At the r²SCAN-L level, AgAcPH (space group P4/nmm) (shear strain of +3.6% between the [100] and [001] directions) shows a calculated band gap of 0.33 eV.
At the hybrid DFT (HSE06) level, Pd5Mn (space group Cmmm) shows a calculated band gap of 0.00 eV.
According to hybrid DFT (HSE06), YSc2AlN4 (space group R-3m) (biaxially strained by +0.8% in the (10-10) plane) has a calculated band gap of 1.18 eV.
According to hybrid DFT (HSE06), TaMnCoAl (space group F-43m) (at 4.5 GPa) has a calculated band gap of 1.51 eV.
According to PBEsol+SOC, HfZr2C (space group Cmmm) has a calculated band gap of 0.00 eV.
At the hybrid DFT (HSE06) level, CsBa2TaO5 (space group Immm) shows a calculated band gap of 4.64 eV.
According to PBEsol0, BeZnS2 (space group P3m1) ([1-100] axis strained uniaxially by -3%) has a calculated band gap of 4.49 eV.
In the lab, Ba (bcc, Im-3m) shows a band gap of 0 eV (a metal, no gap). At the hybrid DFT (HSE06) level, Ba (barium metal) (space group Cmcm) shows a calculated band gap of 0.00 eV.
According to hybrid DFT (HSE06), Al2Ga3Sb2As3 (space group Cm) has a calculated band gap of 1.31 eV.
At the hybrid DFT (HSE06) level, Hf5Cd (space group P4/mmm) ([100] axis strained uniaxially by +2%) shows a calculated band gap of 0.00 eV.
According to DFT (r2SCAN), NbTi2CN2 (space group Amm2) has a calculated band gap of 0.00 eV.
At the HSE03 level, VCr2 (space group Fd-3m) shows a calculated band gap of 0.00 eV.
According to hybrid DFT (HSE06), CO2 (carbon dioxide) (space group Cc) has a calculated band gap of 9.44 eV.
At the rSCAN level, Hf2WRu (space group P4/mmm) shows a calculated band gap of 0.00 eV.
According to hybrid DFT (HSE06), HfZr3Zn2 (space group P4mm) has a calculated band gap of 0.00 eV.
According to HSE06@PBE, hexagonal sodium phosphide has a calculated band gap of 1.11 eV.
At the DFT (r2SCAN) level, NaCaSb (space group F-43m) shows a calculated band gap of 1.93 eV.
At the DFT (r2SCAN) level, SnSi2 (space group I-4m2) shows a calculated band gap of 0.43 eV.
According to HSEsol+SOC, CoIrSi4 (space group R-3m) has a calculated band gap of 0.00 eV.
According to HSE06+D3, C3IN (space group P21/m) has a calculated band gap of 4.32 eV.
At the hybrid DFT (HSE06) level, K2YO6I (space group Fm-3m) (biaxially strained by +1% in the (001) plane) shows a calculated band gap of 4.25 eV.
As measured, Pd3B (Pnma) has a band gap of 0 eV (metallic, no gap). According to SCAN, Pd3B (space group P6322) has a calculated band gap of 0.00 eV.
At the GAM level, SrYScTe4 (space group P2/m) shows a calculated band gap of 0.77 eV.
According to hybrid DFT (HSE06), Ca2PN3 (space group Cmc21) has a calculated band gap of 3.55 eV.